## tetragonal FeLa2N3PTi [#129], (102) surface
r²SCAN results
surface energy: 1.19 J m⁻²

## PdP2S4 [P21/c], no spin
r2SCAN+rVV10 results
calculated VBM–CBM gap: 0.99 eV